| Formula | Symmetry | Theory | Remark | Mixing enthalpy with respect to C2/c KNaTiO3 and C2/c AgNaTiO3 [meV per atom] |
|---|---|---|---|---|
| KAgNa2Ti2O6 | C2 | AM05 | doubtful: the cell and its end members may not have kept one structure | 3.700 |